Computed values

When Li2NaTaS4 (#111) (biaxially strained by +1.5% in the (001) plane) is calculated with HSE06, the theoretical band gap is 4.2 eV. When Mg2SSe (#156) is calculated with r2SCAN, the energy relative to the R-3m structure is -0.26 meV/atom. We ran HSEsol on hafnium monosulfide (#194) (at the lattice parameters of TiS) and found that its lowest optical phonon at the zone centre (negative if imaginary) is 177.5 cm⁻¹. When Hf2CN4 (#164) (ε_[0001] = -1%, uniaxial) is calculated with DD-PBE0, the theoretical smallest direct gap is 3.779 eV. When LaAuNiZn (R3m) is calculated with PBEsol, the bulk modulus is 91 GPa. When ScZrP2 (#141) is calculated with r2SCAN, the density is 4.431 g/cm³, the mean distance to the nearest neighbour is 2.643 Å, the lattice constant a is 5.289 Å, the lattice constant c is 10.62 Å and the mean distance from the Zr site to its 6 nearest neighbours is 2.652 Å. We ran PBEsol on Hf4AsN2S (#187) (remark: without LO-TO splitting) and found that its top optical phonon is 520 cm⁻¹. When V6Mn4CoPd (#139) is calculated with PBEsol, the density is 8.020 g/cm³, the mean distance to the nearest neighbour is 2.462 Å, the lattice constant a is 3.963 Å, the lattice constant c is 18.21 Å, the mean distance from Co to its 8 nearest neighbours is 2.617 Å and the mean distance from Pd to its 8 nearest neighbours is 2.617 Å.